Computed values

Crystal, Space group, Case, Theory, Result
tetragonal iron monoboride (FeB), I41/amd, "(110) face, 4.1 Å slab", PBEsol, mean nearest-neighbor separation 1.882 Å; slab thickness d between the centres of the outermost atoms 2.895 Å; minimum interatomic distance 1.727 Å
Zr2SiGe, Pmn21, "(010) surface, 21.0 Å film", PBEsol, mean nearest-neighbor separation 2.616 Å; slab thickness d between the centres of the outermost atoms 19.28 Å; minimum interatomic distance 2.516 Å
monoclinic zirconium titanate (ZrTiO4), P2/c, "(001) face, 5.2 Å slab", PBE, mean nearest-neighbor separation 1.896 Å; slab thickness d between the centres of the outermost atoms 3.654 Å; minimum interatomic distance 1.769 Å
theta-alumina, -, "(100) face, 11.6 Å slab", PBE, mean nearest-neighbor separation 1.803 Å; slab thickness d between the centres of the outermost atoms 9.727 Å; minimum interatomic distance 1.766 Å
trigonal indium aluminum nitride (InAl2N3), P3m1, "(11-20) face, 8.1 Å slab", PBE, mean nearest-neighbor separation 1.901 Å; slab thickness d between the centres of the outermost atoms 7.133 Å; minimum interatomic distance 1.789 Å
zinc-blende aluminum arsenide, F-43m, "(110) face, 14.1 Å slab", PBEsol, mean nearest-neighbor separation 2.445 Å; slab thickness d between the centres of the outermost atoms 12.51 Å; minimum interatomic distance 2.425 Å
monoclinic cadmium zinc telluride (CdZnTe2), Cm, "(010) face, 8.8 Å slab", r2SCAN, mean nearest-neighbor separation 2.656 Å; slab thickness d between the centres of the outermost atoms 7.315 Å; minimum interatomic distance 2.588 Å
trigonal indium gallium phosphide (In2GaP3), P3m1, "(11-20) face, 6.1 Å slab", PBEsol, mean nearest-neighbor separation 2.431 Å; slab thickness d between the centres of the outermost atoms 4.654 Å; minimum interatomic distance 2.315 Å
YNbN2S, P-6m2, "(11-20) surface, 7.3 Å film", PBEsol, mean nearest-neighbor separation 2.119 Å; slab thickness d between the centres of the outermost atoms 8.091 Å; minimum interatomic distance 1.840 Å
monoclinic hafnium titanium sulfide (Hf2TiS6), C2/m, "two-dimensional structure, 2 monolayers", PBE+D3(BJ), mean nearest-neighbor separation 2.473 Å; vertical height h between the lowest and highest atoms 8.707 Å; average layer spacing d_avg 5.721 Å
CeTe, Pm-3m, "(110) surface, 10.6 Å film", LDA, mean nearest-neighbor separation 3.199 Å; slab thickness d between the centres of the outermost atoms 8.167 Å; minimum interatomic distance 3.142 Å
graphite (carbon), P63/mmc, "two-dimensional structure, 2 monolayers", rev-vdW-DF2, mean nearest-neighbor separation 1.423 Å; vertical height h between the lowest and highest atoms 3.337 Å; average layer spacing d_avg 3.337 Å
Bi2SSb2Se5, -, two-dimensional structure, PBE, mean nearest-neighbor separation 2.851 Å; vertical height h between the lowest and highest atoms 6.977 Å; lattice parameter a 4.101 Å; lattice parameter b 7.111 Å; average bond length from S to its 3 closest atoms 2.979 Å; average bond length from Se to its 3 closest atoms 2.880 Å
Ti2CoNiSi2, Pmn21, "(100) surface, 7.3 Å film", PBE, mean nearest-neighbor separation 2.347 Å; slab thickness d between the centres of the outermost atoms 5.944 Å; minimum interatomic distance 2.252 Å
orthorhombic Co-Pd-Ni compound CoPd2Ni, Pmmm, "(110) face, 4.3 Å slab", PBEsol, mean nearest-neighbor separation 2.467 Å; slab thickness d between the centres of the outermost atoms 2.260 Å; minimum interatomic distance 2.362 Å
trigonal CGeSi2, P3m1, "(11-20) face, 5.2 Å slab", PBEsol, mean nearest-neighbor separation 1.991 Å; slab thickness d between the centres of the outermost atoms 4.410 Å; minimum interatomic distance 1.792 Å
MgPb2, P-6m2, "(11-20) surface, 5.2 Å film", PBEsol, mean nearest-neighbor separation 3.115 Å; slab thickness d between the centres of the outermost atoms 3.174 Å; minimum interatomic distance 3.031 Å
trigonal B2NP, P3m1, "(11-20) face, 7.2 Å slab", PBE, mean nearest-neighbor separation 1.630 Å; slab thickness d between the centres of the outermost atoms 6.548 Å; minimum interatomic distance 1.445 Å
fluorite-type CoSi2, Fm-3m, "(111) surface, 9.2 Å film", PBEsol, mean nearest-neighbor separation 2.285 Å; slab thickness d between the centres of the outermost atoms 7.509 Å; minimum interatomic distance 2.266 Å
trigonal cadmium zinc selenide (CdZnSe2), P3m1, "(11-20) face, 8.4 Å slab", PBE, mean nearest-neighbor separation 2.486 Å; slab thickness d between the centres of the outermost atoms 6.964 Å; minimum interatomic distance 2.405 Å
sinoite (disilicon dinitride oxide), -, "(010) face, 5.5 Å slab", PBE, mean nearest-neighbor separation 1.649 Å; slab thickness d between the centres of the outermost atoms 4.261 Å; minimum interatomic distance 1.622 Å
monoclinic yttrium scandium aluminum nitride (YSc2AlN4), Cm, "(010) face, 4.7 Å slab", PBEsol, mean nearest-neighbor separation 2.044 Å; slab thickness d between the centres of the outermost atoms 3.326 Å; minimum interatomic distance 1.832 Å
orthorhombic hafnium zirconium titanium nitride (HfZrTiN3), Imm2, "(010) face, 8.9 Å slab", PBEsol, mean nearest-neighbor separation 2.128 Å; slab thickness d between the centres of the outermost atoms 6.781 Å; minimum interatomic distance 2.040 Å
trigonal Nb-Co-Cu-Sn compound Nb2CoCuSn2, P3m1, "(11-20) face, 6.5 Å slab", PBEsol, mean nearest-neighbor separation 2.556 Å; slab thickness d between the centres of the outermost atoms 4.823 Å; minimum interatomic distance 2.375 Å
rhombohedral As3Ga2In3Sb2, R3m, "(11-20) face, 8.6 Å slab", r2SCAN, mean nearest-neighbor separation 2.580 Å; slab thickness d between the centres of the outermost atoms 7.792 Å; minimum interatomic distance 2.422 Å
rhombohedral thallium(I) oxide (Tl2O), R-3m, "two-dimensional structure, 4 monolayers", PBE+D3(BJ), mean nearest-neighbor separation 2.557 Å; vertical height h between the lowest and highest atoms 22.01 Å; average layer spacing d_avg 6.320 Å
trigonal AlAsGaN, P3m1, "(11-20) face, 3.5 Å slab", PBEsol, mean nearest-neighbor separation 1.956 Å; slab thickness d between the centres of the outermost atoms 2.942 Å; minimum interatomic distance 1.787 Å
rhombohedral GaSbTe3, R3m, "two-dimensional structure, 3 monolayers", PBE+D3(BJ), mean nearest-neighbor separation 2.897 Å; vertical height h between the lowest and highest atoms 26.57 Å; average layer spacing d_avg 9.766 Å
monoclinic AsGa6P5, C2, "(100) face, 11.8 Å slab", PBE, mean nearest-neighbor separation 2.373 Å; slab thickness d between the centres of the outermost atoms 10.23 Å; minimum interatomic distance 2.349 Å
SnS, Pnma, "(010) surface, 6.0 Å film", PBEsol, mean nearest-neighbor separation 2.494 Å; slab thickness d between the centres of the outermost atoms 3.693 Å; minimum interatomic distance 2.421 Å
indium bismuthide (InBi), -, "(100) slab, approximately 12 Å thick, with Sb on the outermost Bi sites", PBEsol, mean nearest-neighbor separation 3.016 Å; vertical height h between the lowest and highest atoms 9.494 Å; first-neighbor distance from a substitutional site to the film's host atoms 2.938 Å
orthorhombic Mg-W compound MgW, Cmmm, "(100) face, 10.1 Å slab", PBE, mean nearest-neighbor separation 2.692 Å; slab thickness d between the centres of the outermost atoms 8.816 Å; minimum interatomic distance 2.579 Å